orthorhombic TiZr₃Rh₄ (#47) / PBEsol / energy of formation -0.7 eV per atom
Ni5AgCu4Bi2 (Cm) / r2SCAN / energy of formation 0.2 eV per atom